ClF$_{3}$ on clean Ir(111), coverage 0.98 per nm², reacted: split into Cl (on Ir) and 3 × F (on Ir), 3 Cl-F bonds opened
functional: rev-vdW-DF2
shortest bond from adsorbate F to surface Ir: 1.96 Å